intermetallic Co2FeGa (P4/mmm, #123) was studied in r2SCAN meta-GGA, where its largest spin moment within a sphere equals 3.11 μB.
Sr3CaMn3TiO12 (Pma2) was studied in r2SCAN+U, where its largest spin moment within a sphere equals 2.53 μB, its mean spin splitting in the top 1 eV of filled states equals 0.010 eV, its mean spin splitting in the bottom 1 eV of empty states equals 0.004 eV and its best other order less best altermagnet equals 0.9 meV per magnetic atom.